Computed values

With DFT-r2SCAN, we obtain for tantalum incorporated on the zirconium sublattice adjacent to hafnium incorporated on the zirconium sublattice in monoclinic ZrO2 [P21/c, monoclinic] (in the q = +1 charge state) (remark: such values missed their lab check, which had only other elements) an initial-state Zr 3d binding-energy shift from the perfect crystal (one atom 3.2 Å from the defect's centre) of 0.23 eV, an initial-state Zr 3d binding-energy shift from the perfect crystal (one atom 4.4 Å from the defect's centre) of 0.12 eV and an initial-state Zr 3d binding-energy shift from the perfect crystal (one atom 5.2 Å from the defect's centre) of 0.25 eV.
With ωB97X-D3(BJ), we obtain for gaseous YH(tBu)2 (name: bis(tert-butyl)hydridoyttrium) a zero-point energy of 6.625 eV.
With PBEsol ΔSCF on r²SCAN+rVV10 geometries, we obtain for a surface O atom (bonded to 2 La, and to Ta of the adsorbate; level with the adsorbate-free surface's top heavy atom) beside the adsorbed product of the step O-Ta(NMe2)4* + H2O → O-Ta(NMe2)3(OH)* + HNMe2 (earlier: Ta(NMe2)5 binds at O-H and loses NMe2 as HNMe2) on hydroxyl-terminated hexagonal La2O3(0001) with a surface OH density of 10.0 nm⁻² (adsorbed at a surface density of 0.83 × 10¹⁴ per cm²) (remark: its lab check passed, but had no case like this; one of several forms of this termination; the surface is metastable, as it has a lower form; the product may have lower forms; a little less sure, as it converged slowly) a core-level O 1s binding energy (from the vacuum level of the adsorbate-free surface, calibrated to one measured line) of 532.93 eV.
Calculations on the reaction Ga(CH3)3(g) → Ga(CH3)2* + CH3* (dissociative adsorption; Ga(CH3)2 goes to the N atom and CH3 to the Ga atom) at two bonded surface atoms (bare Ga and bare N) on GaN (10-10) (clean, 1 Si in nearest like top-layer site not bonded to reaction site) (lateral cell area of 1.32 nm²) with ωB97M-V//r²SCAN+rVV10 (remark: not checked against measurements) yield a reaction energy (from the separated reactants to the product) of -2.69 eV.
Calculations on O bound to the Nb vacancy in Nb2N [P-31m, trigonal] (O coordinated by 5 Nb and 2 N, vacancy formation energy included, O from H2O releasing H2, removed Nb referenced to elemental Nb) with RPBE on rescaled r²SCAN geometries (remark: not checked against measurements) yield a solution energy (without zero-point energy) of 1.93 eV and a solution energy (with zero-point energy from r2SCAN) of 1.72 eV.
With r²SCAN+rVV10, we obtain for antipolar Pbca-ZrO2 with 6.25% of the host cations replaced by lanthanum and 3.12% by molybdenum (zero stress, one Zr29La2MoO64 special quasirandom structure (SQS)) (remark: not checked against measurements) a shortest edge of the pseudocubic cell of 5.071 Å, a middle edge of the pseudocubic cell of 5.118 Å and a longest edge of the pseudocubic cell of 5.282 Å.
Calculations on the gas-phase conversion of W(CH3)6 to W(SiH3)(CH3)5 via silylation by SiH4 with release of CH4 with transition-state theory with Eckart tunneling on r²SCAN-D4//ωB97X-D3(BJ) (remark: not checked against measurements) yield a log10 of the rate constant in cm³ molecule⁻¹ s⁻¹ (100 °C, high-pressure limit) of -22.9, a log10 of the rate constant in cm³ molecule⁻¹ s⁻¹ (200 °C, high-pressure limit) of -21.1, a log10 of the rate constant in cm³ molecule⁻¹ s⁻¹ (300 °C, high-pressure limit) of -19.9 and a log10 of the rate constant in cm³ molecule⁻¹ s⁻¹ (400 °C, high-pressure limit) of -19.0.
With DFT-HSE06, we obtain for a chromium interstitial defect in zeta-Nb2O5 (chemical potentials referenced to the elemental phases) (remark: a lower state may be missing; a hybrid suits this metal reservoir poorly; not checked against measurements) a formation energy with Fermi level at valence band top (charge +1) of -3.72 eV and a formation energy with Fermi level at valence band top (charge 0) of 0.34 eV.
Calculations on the elementary step Ir(CH2CHCH2)(CO)3* → Ir(CH2CHCH)(CO)3* + H* on O-covered Ir(111) with 7.4 preadsorbed O atoms per nm² (lateral cell area: 1.61 nm²) with r²SCAN+rVV10//rev-vdW-DF2 (remark: the same calculation in rev-vdW-DF2 missed its lab check on clean surfaces' barriers; the barrier may be far too high, as the path may not begin at the reactant's lowest pose; the clean surface was searched harder than the layer) yield an energy of the transition state less that on the clean surface, both relative to the gas of 1.95 eV.
With r²SCAN ΔSCF on r²SCAN+rVV10 geometries, we obtain for a P atom (bonded to 3 O and C) of intact adsorbed BuPO3H2 on amorphous Al2O3 surface with OH at an areal density of 7.2 nm⁻² (adsorbed at a surface density of 0.45 × 10¹⁴ per cm²) (remark: not checked against measurements; one small patch, and a learned potential made the glass; the surface is metastable, as it has a lower form) a core-level P 2p3/2 binding-energy shift (relative to P bonded to 3 O and C in gaseous BuPO3H2) of -0.06 eV, an initial-state part of the P 2p3/2 shift (relative to P bonded to 3 O and C in gaseous BuPO3H2) of 0.87 eV and a final-state (screening) part of the P 2p3/2 shift (relative to P bonded to 3 O and C in gaseous BuPO3H2) of -0.93 eV.
Calculations on an O atom (bonded to 2 In and 1 Ga; 2.89 Å from the defect) at an O vacancy (charge 0; the missing O was bonded to 3 Ga; nearest metals Ga at 1.4 Å, Ga at 1.7 Å, Ga at 2.4 Å, Ga at 3.5 Å and In at 3.6 Å) in a-InGaZnO (In:Ga:Zn = 1:4:1) with HSE06 on r²SCAN geometries (remark: such values missed their lab check; a learned potential made the glass) yield a quadrupole coupling C_Q of ¹⁷O of 6.00 MHz.
Calculations on one Fe adatom on H-terminated Ru(0001) with H in every fcc hollow (including reactive configurations with the surface) with r²SCAN+rVV10 (remark: this method missed its lab check; it reacts with the surface, and a lower structure may well be missing) yield a binding energy against the free atom (positive if bound) of 3.31 eV.